Simulation summary

Zr4CAs4 (space group I4/mmm, no. 139), (100)-oriented surface, 9.3 Å film by DFT (PBEsol) -> average nearest-neighbor distance 2.451 Å, vertical distance between the film's topmost and bottommost nuclei 7.866 Å, minimum atomic pair distance r_min 2.040 Å
hexagonal close-packed Al, (11-20)-oriented surface, 11.4 Å film by DFT (PBEsol) -> average nearest-neighbor distance 2.758 Å, vertical distance between the film's topmost and bottommost nuclei 9.711 Å, minimum atomic pair distance r_min 2.733 Å
Ti3CN2 (space group C2/m), (100) surface, 4.5 Å film by DFT (r2SCAN) -> average nearest-neighbor distance 2.070 Å, vertical distance between the film's topmost and bottommost nuclei 3.131 Å, minimum atomic pair distance r_min 2.027 Å
ZrSe3 (space group P21/m), sheet, 1 layer by PBE+D3(BJ) -> average nearest-neighbor distance 2.558 Å, out-of-plane distance between the outermost atoms 6.204 Å, cell length a 3.730 Å, lattice parameter b 5.386 Å
YInN2 (space group I4_1/amd, no. 141), (001)-oriented surface, 9.4 Å film by DFT (PBE) -> average nearest-neighbor distance 2.308 Å, vertical distance between the film's topmost and bottommost nuclei 7.083 Å, minimum atomic pair distance r_min 2.272 Å
Ge2BiSb3Te8 (space group Pm), sheet, 2 layers by rev-vdW-DF2 -> average nearest-neighbor distance 2.980 Å, out-of-plane distance between the outermost atoms 25.09 Å, average interlayer distance d 13.95 Å
Ba2CaMoO6 (space group Fm-3m, no. 225), (110)-oriented surface, 9.0 Å film by DFT (PBE) -> average nearest-neighbor distance 2.130 Å, vertical distance between the film's topmost and bottommost nuclei 8.527 Å, minimum atomic pair distance r_min 1.795 Å
Sn2GeTeSe5, 2D form by DFT (r2SCAN) -> average nearest-neighbor distance 2.664 Å, out-of-plane distance between the outermost atoms 3.443 Å, cell length a 3.790 Å, lattice parameter b 19.82 Å, mean interatomic distance between selenium and its 3 nearest neighbouring atoms 2.677 Å, mean interatomic distance between tellurium and its 3 nearest neighbouring atoms 2.875 Å
BP (space group P63/mmc), sheet, 5 layers by rev-vdW-DF2 -> average nearest-neighbor distance 1.855 Å, out-of-plane distance between the outermost atoms 14.38 Å, average interlayer distance d 3.596 Å
InGa3C3 (space group P-6m2, no. 187), (11-20)-oriented surface, 3.4 Å film by DFT (PBEsol) -> average nearest-neighbor distance 1.984 Å, vertical distance between the film's topmost and bottommost nuclei 1.907 Å, minimum atomic pair distance r_min 1.960 Å
WGeSi (space group I4mm), (110) surface, 9.3 Å film by DFT (PBE) -> average nearest-neighbor distance 2.561 Å, vertical distance between the film's topmost and bottommost nuclei 7.385 Å, minimum atomic pair distance r_min 2.509 Å
Sc2AlN3 (space group C2/m, no. 12), (001)-oriented surface, 17.7 Å film by DFT (r2SCAN) -> average nearest-neighbor distance 2.085 Å, vertical distance between the film's topmost and bottommost nuclei 16.37 Å, minimum atomic pair distance r_min 2.014 Å
RuIr (space group P-6m2, no. 187), (11-20)-oriented surface, 9.5 Å film by DFT (PBEsol) -> average nearest-neighbor distance 2.584 Å, vertical distance between the film's topmost and bottommost nuclei 7.866 Å, minimum atomic pair distance r_min 2.556 Å
CoNiSi4 (space group R-3m, no. 166), (11-20)-oriented surface, 5.7 Å film by DFT (PBEsol) -> average nearest-neighbor distance 2.291 Å, vertical distance between the film's topmost and bottommost nuclei 3.825 Å, minimum atomic pair distance r_min 2.274 Å
SnGeSe4 (space group P2/m), sheet, 3 layers by PBE+D3(BJ) -> average nearest-neighbor distance 2.617 Å, out-of-plane distance between the outermost atoms 15.05 Å, average interlayer distance d 5.950 Å
YTeF (space group P4/nmm), (100) surface, 6.1 Å film by DFT (PBE) -> average nearest-neighbor distance 2.503 Å, vertical distance between the film's topmost and bottommost nuclei 6.433 Å, minimum atomic pair distance r_min 2.247 Å
L12 Pd3Fe, (111)-oriented surface, 4.4 Å film by DFT (PBEsol) -> average nearest-neighbor distance 2.554 Å, vertical distance between the film's topmost and bottommost nuclei 2.238 Å, minimum atomic pair distance r_min 2.554 Å
AlB2P2As (space group Imm2, no. 44), (010)-oriented surface, 6.9 Å film by DFT (PBEsol) -> average nearest-neighbor distance 2.055 Å, vertical distance between the film's topmost and bottommost nuclei 5.771 Å, minimum atomic pair distance r_min 1.944 Å
ZrTiSi4 (space group Amm2, no. 38), (010)-oriented surface, 5.4 Å film by DFT (PBEsol) -> average nearest-neighbor distance 2.511 Å, vertical distance between the film's topmost and bottommost nuclei 3.888 Å, minimum atomic pair distance r_min 2.387 Å
Ag2Ni3Sn2 (space group Cm), (010) surface, 8.0 Å film by DFT (r2SCAN) -> average nearest-neighbor distance 2.500 Å, vertical distance between the film's topmost and bottommost nuclei 6.404 Å, minimum atomic pair distance r_min 2.418 Å
In3Cu5O4 (space group P2, no. 3), (100)-oriented surface, 9.0 Å film by DFT (PBE) -> average nearest-neighbor distance 1.974 Å, vertical distance between the film's topmost and bottommost nuclei 7.997 Å, minimum atomic pair distance r_min 1.832 Å
NiCu2 (space group C2/m), (100) surface, 15.2 Å film by DFT (PBE) -> average nearest-neighbor distance 2.478 Å, vertical distance between the film's topmost and bottommost nuclei 13.87 Å, minimum atomic pair distance r_min 2.399 Å
2H-NbS2 (space group P63/mmc), sheet, 1 layer by PBE+D3(BJ) -> average nearest-neighbor distance 2.471 Å, out-of-plane distance between the outermost atoms 3.132 Å, cell length a 3.311 Å
Hf4CN (space group Cmmm, no. 65), (100)-oriented surface, 3.8 Å film by DFT (PBE) -> average nearest-neighbor distance 2.204 Å, vertical distance between the film's topmost and bottommost nuclei 2.816 Å, minimum atomic pair distance r_min 2.171 Å
rock-salt NbC (space group Fm-3m, no. 225), (110)-oriented surface, 9.4 Å film by DFT (PBEsol) -> average nearest-neighbor distance 2.158 Å, vertical distance between the film's topmost and bottommost nuclei 7.856 Å, minimum atomic pair distance r_min 2.080 Å
RbAu (space group Pm-3m, no. 221), (110)-oriented surface, 8.9 Å film by DFT (PBE) -> average nearest-neighbor distance 3.593 Å, vertical distance between the film's topmost and bottommost nuclei 5.862 Å, minimum atomic pair distance r_min 3.581 Å
YPdGe (space group F-43m), (110) surface, 9.1 Å film by DFT (PBE) -> average nearest-neighbor distance 2.642 Å, vertical distance between the film's topmost and bottommost nuclei 6.792 Å, minimum atomic pair distance r_min 2.565 Å
PdAuSn8 (space group C222, no. 21), (010)-oriented surface, 11.5 Å film by DFT (PBEsol) -> average nearest-neighbor distance 2.771 Å, vertical distance between the film's topmost and bottommost nuclei 8.535 Å, minimum atomic pair distance r_min 2.731 Å
HfZrSn2S8 (space group Pm, no. 6), 2D form, 1 layer by PBE+D3(BJ) -> average nearest-neighbor distance 2.539 Å, out-of-plane distance between the outermost atoms 3.156 Å, cell length a 3.645 Å, lattice parameter b 12.70 Å
Cs2NF (space group Imm2), (100) surface, 7.4 Å film by DFT (PBEsol) -> average nearest-neighbor distance 2.549 Å, vertical distance between the film's topmost and bottommost nuclei 5.281 Å, minimum atomic pair distance r_min 2.301 Å
2H-VS2, 2D form, 1 layer by PBE+D3(BJ) -> average nearest-neighbor distance 2.356 Å, out-of-plane distance between the outermost atoms 2.997 Å, cell length a 3.148 Å
NaHg2 (space group P6/mmm, no. 191), (10-10)-oriented surface, 13.4 Å film by DFT (PBE) -> average nearest-neighbor distance 3.144 Å, vertical distance between the film's topmost and bottommost nuclei 12.34 Å, minimum atomic pair distance r_min 2.988 Å